Simulation summary

Formula	Symmetry	Case	Theory	Surface energy [J/m²]
HfN4Nb4O8Ti	Pc, No. 7	(311) face	r2SCAN	1.4
La2Rh3CuGe4	P-4m2	(103) surface	r2SCAN	1.1